{"formula": "TaNa5O5", "sg": "C2/c, monoclinic", "xc": "r2SCAN", "atomisation energy per atom including spin-orbit effects [eV/atom]": 4.67}
{"formula": "OsRb2F8", "sg": "Imm2, orthorhombic", "xc": "r2SCAN", "atomisation energy per atom including spin-orbit effects [eV/atom]": 3.84}
{"formula": "Ta2LaO5N", "sg": "P2_1, monoclinic", "xc": "r2SCAN", "atomisation energy per atom including spin-orbit effects [eV/atom]": 7.25}
{"formula": "Hf(P2S6)2", "sg": "I41/a", "xc": "r2SCAN", "atomisation energy per atom including spin-orbit effects [eV/atom]": 3.73}